First-principles data

GGA-PBE predicts that the (11$\bar{2}$0) facet of ordered In$_{0.25}$Ga$_{0.25}$Al$_{0.5}$N in P3m1, no. 156 (4.9 Å film) has a CBM depth below vacuum of 4.30 eV.